Calculations on W2NiPt intermetallic (I4/mmm) with HSE06 yield a calculated bandgap of 0.00 eV.
With PBEsol+U, we obtain for SbCr2AlO6 (R3) a largest single-site spin moment (m_max) of 2.914 Bohr magnetons.
With GGA-PBEsol, we obtain for La2Co2PbGe3Si2 (Ima2) a density of states within about 0.4 eV of the Fermi energy of 0.383 states/eV per atom and a total energy with respect to the C2-ordered phase of -5.305 meV/atom.
With GGA-PBEsol, we obtain for Zr2SiC (P63/mmc) (+1% biaxial strain in the (0001) plane, other dimensions held) a density of states within about 0.2 eV of the Fermi energy of 0.359 states/eV per atom, an E_strained − E_unstrained of 3.525 meV/atom and a half-trace of the in-plane stress tensor (compression negative) of 3.543 GPa.
With HSE06, we obtain for CrCo2 intermetallic (Cmcm) (+2% biaxial strain in the (001) plane, other dimensions held) a density of states within about 0.2 eV of the Fermi energy of 0.627 states/eV per atom, an E_strained − E_unstrained of 17.55 meV/atom and a half-trace of the in-plane stress tensor (compression negative) of 13.12 GPa.
With DD-r2SCANH, we obtain for CH3F2NOS (P-1) a calculated bandgap of 9.68 eV.
With r²SCAN, we obtain for magnesium germanium arsenide (MgGeAs2) (P-4m2) a density of states within about 0.2 eV of the Fermi energy of 0.085 states/eV per atom, an isotropic shear modulus μ (Hill approximation) of 27.01 GPa, a Young's modulus E in the Hill approximation of 70.42 GPa, a C11 of 107.0 GPa, a C12 of 22.10 GPa and a C13 of 44.55 GPa.
With LDA, we obtain for TiPdAu intermetallic (I4mm) a calculated bandgap of 0.00 eV.